Computed values

ScInGa2O6 in P-3m1, trigonal, superlattice period 1 + 1 by MACE-MPA-0 (machine-learned potential) → shear modulus (Hill average) 74.49 GPa, Young's modulus (Hill average) 194.4 GPa, highest zone-centre vibration of the computed cell 635.6 cm⁻¹, Poisson's ratio (Hill average) 0.305, longitudinal speed of sound in a polycrystal 6.875 km/s, transverse speed of sound in a polycrystal 3.642 km/s
ordered Ba0.5Sr0.5Cl2 in P4/mmm, tetragonal, superlattice period 1 + 1 by PET-MAD-S 1.6 (machine-learned potential) → shear modulus (Hill average) 13.52 GPa, Young's modulus (Hill average) 35.99 GPa, Poisson's ratio (Hill average) 0.331, longitudinal speed of sound in a polycrystal 4.017 km/s, transverse speed of sound in a polycrystal 2.021 km/s, elastic Debye temperature 215.6 K
PdPtBiSn in P3m1, trigonal, superlattice period 1 + 1 by PET-OMAD-S (machine-learned potential) → shear modulus (Hill average) 32.43 GPa, Young's modulus (Hill average) 88.76 GPa, highest zone-centre vibration of the computed cell 195.0 cm⁻¹
diamond-cubic Ge in Fd-3m, cubic by PBEsol → shear modulus (Hill average) 47.60 GPa, Young's modulus (Hill average) 115.7 GPa, elastic constant C11 113.9 GPa, elastic constant C12 44.46 GPa, elastic constant C44 58.78 GPa; vs expt.: shear modulus 54.8 GPa, Young's modulus 128 GPa, C11 128.9 GPa (single crystal, 298 K), C12 48.3 GPa (single crystal, 298 K), C44 67.3 GPa (diamond structure, elastic wave velocity)
Nb4AlGaC2 in P-3m1, trigonal, superlattice period 2 + 2 by PET-OMat-S (machine-learned potential) → shear modulus (Hill average) 97.34 GPa, Young's modulus (Hill average) 244.5 GPa
ordered TaGe0.25Si1.75 in Imm2, orthorhombic by SevenNet-l3i5 (machine-learned potential) → shear modulus (Hill average) 86.61 GPa, Young's modulus (Hill average) 231.9 GPa, highest zone-centre vibration of the computed cell 422.6 cm⁻¹, Poisson's ratio (Hill average) 0.339, longitudinal speed of sound in a polycrystal 6.160 km/s, transverse speed of sound in a polycrystal 3.044 km/s
SnGe3Te2Se2 in Cm, monoclinic, superlattice period 4 + 4 by PET-OMat-S (machine-learned potential) → shear modulus (Hill average) 15.81 GPa, Young's modulus (Hill average) 40.05 GPa, Poisson's ratio (Hill average) 0.266, longitudinal speed of sound in a polycrystal 2.956 km/s, transverse speed of sound in a polycrystal 1.669 km/s, elastic Debye temperature 183.3 K
Na6BiP in P-6m2, hexagonal, superlattice period 1 + 1 by PET-OMat-S (machine-learned potential) → shear modulus (Hill average) 9.76 GPa, Young's modulus (Hill average) 25.03 GPa, highest zone-centre vibration of the computed cell 206.8 cm⁻¹